First-principles data

| Crystal | Symmetry | Method | Theoretical energy gap [eV] | expt. |
|---|---|---|---|---|
| PbCs2Cl4 | I4/mmm | DFT-HSE06 | 3.4 | - |
| tetragonal lutetium lithium fluoride | - | DFT-HSE06 | 10.0 | band gap = 11.0 eV (scheelite) |
| monoclinic lithium metatitanate | - | DFT-r2SCAN | 3.6 | - |
| Cr7Li17O24 | P1 | DFT-r2SCAN | 0.3 | - |
| NbOCl2 (niobium(IV) oxychloride) | P2/c | DFT-HSE06 | 1.9 | - |
| PtPd2Co2 | I4/mmm | DFT-r2SCAN | 0.0 | - |
| Cs3Tl2Cl5 | P-1 | DFT-HSE06 | 5.1 | - |
| AlHSe | Pnma | r²SCAN+rVV10 | 2.8 | - |